DFT results

Crystal  Symmetry  Functional  Bulk modulus [GPa]
cubic Pd3ZrB  Pm-3m  MACE-MPA-0 (machine-learned potential)  174
triclinic Al2CdSeTe3  P1  MACE-MPA-0 (machine-learned potential)  31
orthorhombic Al3PtMoTi  Amm2  PET-OMat-S (machine-learned potential)  151
tetragonal Cd4CsP3  P4/mmm  DFT (PBEsol)  33
monoclinic SnPd2Mg2Sr2Ge3  C2  DFT (PBEsol)  68
orthorhombic HgCa2F6  Immm  PET-MAD-S 1.6 (machine-learned potential)  90
trigonal MgAs2O6  P-31m  r2SCAN meta-GGA  156
cubic ordered In0.75Ga0.25Sb  P-43m  DFT (PBEsol)  45
Ag2GaAlS4  I-4  DFT-LDA  82
orthorhombic ordered Sn0.2Si0.8C  Imm2  PET-MAD-S 1.6 (machine-learned potential)  194
Cd3SnSeTe3  P4/mmm  DFT (PBEsol)  55
trigonal BiHgLiF6  P3  DFT (PBEsol)  71
tetragonal MgTa3  P4/mmm  HISS  130
InAl3SbAs3  P3m1  DFT (PBEsol)  62
hexagonal Ag2Au3Ba  P6/mmm  DFT (PBEsol)  93
tetragonal Cu3Ag2Ta  P4mm  DFT (PBEsol)  156
tetragonal Ga3Co2Mn  P4/mmm  PET-OMat-S (machine-learned potential)  143
Al3GaS2Te4  P1  DFT (PBEsol)  25
tetragonal Ag3Sc2  I4/mmm  SevenNet-0 (machine-learned potential)  82
cubic TaTi3O  Pm-3m  DFT (PBEsol)  183
tetragonal PtNb7  P4/mmm  MACE-MPA-0 (machine-learned potential)  201
orthorhombic Hg2CdS3  Imm2  DFT (PBEsol)  61
hexagonal CdCsP  P63/mmc  PBEsol+D3(BJ)  36
triclinic AgBaI5Br  P1  HSE06 hybrid DFT  7
trigonal InGe2Te3  P-3m1  DFT (PBEsol)  54
GaAl6P2As5  R3m  PET-OMat-S (machine-learned potential)  70
tetragonal V2Ti  I4/mmm  DFT (PBEsol)  158
Tl2SrSnTe4  I-42m  DFT (PBEsol)  24
monoclinic Be2CdRbCsO4  Cm  MACE-MPA-0+D3(BJ) (machine-learned potential)  58
cubic InCu4Sr  F-43m  SevenNet-0 (machine-learned potential)  79
hexagonal AlNi2Y  P63/mmc  MACE-MPA-0 (machine-learned potential)  85
tetragonal GaCuNi2  P4/mmm  DFT (PBEsol)  192